LDA gives fluorite-type CoSi2 (Fm-3m) a lowest optical phonon at the zone centre (negative if imaginary) of 346.2 cm⁻¹.
PBE gives marcasite FeTe2 (-1% [010] uniaxial strain) a lowest optical phonon at the zone centre (negative if imaginary) of 111.3 cm⁻¹.
LDA gives 1T-HfS2 (P-3m1) (-1% biaxial strain parallel to (0001)) a lowest optical phonon at the zone centre (negative if imaginary) of 155.8 cm⁻¹.
GFN1-xTB (tight binding) predicts that rhombohedral Hg1 Pb4 Se1 Te4 (R3m) has a lowest optical phonon at the zone centre (negative if imaginary) of 44.18 cm⁻¹.